Simulation summary

Compound  Symmetry  Method  κL along a at 300 K (BTE, r2SCAN) [W/m-K]  r2SCAN lattice thermal conductivity κL in the b direction at 300 K from the phonon Boltzmann equation [W/m-K]  Lattice contribution to the c-axis thermal conductivity at 300 K from Boltzmann transport theory at the r2SCAN level [W/m-K]  r2SCAN BTE mean free path Λ50 at 50% thermal conductivity accumulation at 300 K [nm]  Direction-averaged phonon thermal conductivity of the isotopically pure crystal at 300 K from the Boltzmann transport equation with r2SCAN [W/m-K]  Relative weight of four-phonon processes in the scattering of heat-conducting phonons at 300 K (r2SCAN Boltzmann transport) [%]
ordered Ga1.75Al0.25O3  P-1  r2SCAN meta-GGA  12.40  12.76  14.37  107.1  13.34  3.0